At the HSE06 level, Ge4SSe2Te (space group C2/m) shows a calculated bandgap energy of 0.38 eV. At the HSE06 level, Hf2SnO6 (space group P-31m) shows a calculated bandgap energy of 4.26 eV. According to GW (G₀W₀@PBEsol), BaCaHf2O6 (space group Imm2) (on the lattice of SrCaHf2O6) has a calculated bandgap energy of 5.82 eV. According to r2SCAN, TaGaAs (space group P4/nmm) has a calculated bandgap energy of 0.00 eV. At the WC level, Sc4Zr2ZnGaC2 (space group I4/mmm) shows a calculated bandgap energy of 0.00 eV. At the HSE06 level, GaAl2P3 (space group Imm2) shows a calculated bandgap energy of 2.29 eV. According to N12, HfTi4Se10 (space group P-3m1) (on the lattice of HfZr4Se10) has a calculated bandgap energy of 0.00 eV. According to TASK, Al2Te2ClBr (space group Cm) has a calculated bandgap energy of 3.59 eV.